We ran MACE-MPA-0 (machine-learned potential) on Fe4GeHf5 (No. 123) and found that its E_f is -0.31 eV per atom.
We ran SCAN on IrRu (No. 164) (-2% biaxial strain in the (0001) plane) and found that its atomic volume is 13.1 Å³ per atom.
When CsK2RhO2 (I4/mmm) (+2% biaxial strain in the (001) plane) is calculated with HSE06, the out-of-plane strain ε_⊥ for the (001) orientation is -1.466 %.
We ran PBEsol on BiIn2LaTe4 (No. 10) (remark: without LO-TO splitting) and found that its highest phonon wavenumber at q = 0 (without LO–TO splitting) is 137 cm^-1.
We ran rev-vdW-DF2 on C2H3HgClN (No. 11) and found that its density of states within about 0.4 eV of the Fermi energy is 0.091 states/eV per atom.
We ran HSE06 on Ca2Ni2Cu (Immm) and found that its E_f is -0.09 eV per atom.
When LaPRu2Si (No. 107) (on the lattice of SrRu2SiP) is calculated with HSE06, the calculated E_g is 0.00 eV.
When Au3BiTe4 (C2/m) (on the lattice of Ag3BiTe4) is calculated with PBEsol, the density of states within about 0.2 eV of the Fermi energy is 0.360 states/eV per atom.
We ran PBEsol on CdLi2Se4Si (No. 31) and found that its E_f is -0.81 eV per atom.
We ran TM on CoFe3MnPt (No. 25) (on the lattice of MnFe3PtPd) and found that its density of states within about 0.2 eV of the Fermi energy is 0.753 states/eV per atom, its spin polarisation of the electronic states near the Fermi level is -33.12 % and its maximum atom-resolved spin moment is 3.226 μ_B.
We ran LAK on As4Ca2Ir3 (No. 99) (on the lattice of Ca2Co3As4) and found that its density of states within about 0.2 eV of the Fermi energy is 0.338 states/eV per atom.
We ran PBEsol on InLu5Ru4 (No. 123) and found that its density of states within about 0.2 eV of the Fermi energy is 0.685 states/eV per atom, its shear modulus (VRH average) is 50.98 GPa, its VRH-averaged elastic modulus E is 132.5 GPa, its elastic stiffness c11 is 208.2 GPa, its elastic stiffness c12 is 75.57 GPa and its elastic stiffness c13 is 77.98 GPa.
We ran PBEsol on FeHf2Mn3 (No. 166) (+1.5% biaxial strain in the (10-10) plane) and found that its lattice parameter c is 12.31 Å, its ρ is 11.56 g cm⁻³, its average nearest-neighbor distance ⟨d_NN⟩ is 2.541 Å, its shortest Hf–X distance (X in the first shell) is 2.789 Å, its maximum first-shell bond length around hafnium is 3.036 Å and its out-of-plane strain ε_⊥ for the (10-10) orientation is -1.589 %.
We ran PBEsol on K2SrO2 (P-3m1) and found that its elastic stiffness c33 is 1.27 GPa, its elastic stiffness c44 is 0.96 GPa and its VRH Poisson's ratio is 0.216.
We ran HSE06 on CaSn2Te3 (No. 164) and found that its calculated E_g (direct) is 1.028 eV and its median of the optical transition energies is 2.958 eV.
We ran SevenNet-0 (machine-learned potential) on ScZrTaO6 (P-31c) (on the lattice of ScTiTaO6) and found that its shear modulus (VRH average) is 74.42 GPa, its VRH-averaged elastic modulus E is 200.3 GPa, its elastic stiffness c11 is 372.9 GPa, its elastic stiffness c12 is 226.6 GPa, its elastic stiffness c13 is 169.0 GPa and its elastic stiffness c33 is 211.2 GPa.